Simulation summary

According to DFT (LDA), La3YSc4O12 (Pm) (remark: doubtful: it includes the strain energy of another functional's geometry) has a mixing energy relative to LaScO3 and YScO3 in the Pnma structure of 9.471 meV per atom.